Calculated properties

When the 193Ir nuclear gamma resonance (NGR) spectrum of CuIrZr2 (P21/m, monoclinic) is calculated with DFT (r2SCAN), the isomer shift against Ir metal (Ir) is 2.41 mm/s.
We ran DFT (r2SCAN) on the 193Ir Mössbauer spectrum of NiIr2F8 (C2/m) and found that its isomer shift against Ir metal (Ir) is -1.54 mm/s.
When the 193Ir nuclear gamma resonance (NGR) spectrum of IrMgBr6 (C2/m, monoclinic) is calculated with r2SCAN+rVV10, the isomer shift against Ir metal (Ir) is -1.23 mm/s.
When the 193Ir Mössbauer spectrum of ZrRhIr2 (P4/mmm) is calculated with DFT (r2SCAN), the isomer shift against Ir metal (Ir) is 0.82 mm/s.
When the 193Ir nuclear gamma resonance (NGR) spectrum of IrCo2 (C2/m, monoclinic) is calculated with DFT (r2SCAN), the isomer shift against Ir metal (Ir) is 0.53 mm/s.
When the 193Ir nuclear gamma resonance (NGR) spectrum of IrTaHf (Pmmn, orthorhombic) is calculated with DFT (r2SCAN), the isomer shift against Ir metal (Ir) is 1.79 mm/s.
When the 193Ir nuclear gamma resonance (NGR) spectrum of IrScRa2O6 (Fm-3m, cubic) is calculated with DFT (r2SCAN), the isomer shift against Ir metal (Ir) is -0.33 mm/s and the quadrupole splitting (Ir) is 0.00 mm/s.
We ran DFT (r2SCAN) on the 193Ir Mössbauer spectrum of Ba4IrGa (C2/c) and found that its isomer shift against Ir metal (Ir) is 2.48 mm/s.
When the 193Ir nuclear gamma resonance (NGR) spectrum of Au3PtIr2La6 (C2/m, monoclinic) is calculated with DFT (r2SCAN), the isomer shift against Ir metal (Ir) is 3.64 mm/s.
When the 193Ir nuclear gamma resonance (NGR) spectrum of IrSc2Ge2 (P4/mbm, tetragonal) is calculated with DFT (r2SCAN), the isomer shift against Ir metal (Ir) is -0.35 mm/s.
When the 193Ir nuclear gamma resonance (NGR) spectrum of Ga2Ir4FeMn (P4/mmm, tetragonal) is calculated with DFT (r2SCAN), the isomer shift against Ir metal (Ir) is -0.87 mm/s.
We ran r2SCAN+rVV10 on the 193Ir nuclear gamma resonance (NGR) spectrum of IrCoBa2 (R3m, rhombohedral) and found that its isomer shift against Ir metal (Ir) is 2.32 mm/s.
We ran DFT (r2SCAN) on the 193Ir nuclear gamma resonance (NGR) spectrum of IrRbCs2O6 (Fm-3m, cubic) and found that its isomer shift against Ir metal (Ir) is 3.36 mm/s and its quadrupole splitting (Ir) is 0.00 mm/s.
We ran DFT (r2SCAN) on the 193Ir nuclear gamma resonance (NGR) spectrum of IrNi2Nb (Cmcm, orthorhombic) and found that its isomer shift against Ir metal (Ir) is 1.25 mm/s.
We ran r2SCAN+rVV10 on the 193Ir nuclear gamma resonance (NGR) spectrum of IrTe8I5 (P-1, triclinic) and found that its isomer shift against Ir metal (Ir) is -0.84 mm/s.
When the 193Ir Mössbauer spectrum of Fe2IrCl8 (Cm) is calculated with r2SCAN+rVV10, the isomer shift against Ir metal (Ir) is -1.85 mm/s.
When the 193Ir Mössbauer spectrum of Mo4Rh3Ir2 (C2/m) is calculated with DFT (r2SCAN), the isomer shift against Ir metal (Ir) is 1.23 mm/s.
We ran DFT (r2SCAN) on the 193Ir nuclear gamma resonance (NGR) spectrum of SnIrTi (Pnma, orthorhombic) and found that its isomer shift against Ir metal (Ir) is -0.07 mm/s.
When the 193Ir nuclear gamma resonance (NGR) spectrum of Sn6Ir4Sr (I-42m, tetragonal) is calculated with DFT (r2SCAN), the isomer shift against Ir metal (Ir) is -0.78 mm/s.
When the 193Ir Mössbauer spectrum of SrIrPdAl2 (P4/nmm) is calculated with DFT (r2SCAN), the isomer shift against Ir metal (Ir) is 1.57 mm/s.
When the 193Ir nuclear gamma resonance (NGR) spectrum of Ga6IrSr2 (P-3m1, trigonal) is calculated with DFT (r2SCAN), the isomer shift against Ir metal (Ir) is -0.07 mm/s.
When the 193Ir nuclear gamma resonance (NGR) spectrum of IrCo3La8 (Cm, monoclinic) is calculated with DFT (r2SCAN), the isomer shift against Ir metal (Ir) is 3.72 mm/s.
When the 193Ir nuclear gamma resonance (NGR) spectrum of IrNiNb (P63/mmc, hexagonal) is calculated with DFT (r2SCAN), the isomer shift against Ir metal (Ir) is 1.03 mm/s.
We ran DFT (r2SCAN) on the 193Ir Mössbauer spectrum of LaRh2IrB (P4/mmm) and found that its isomer shift against Ir metal (Ir) is 0.10 mm/s.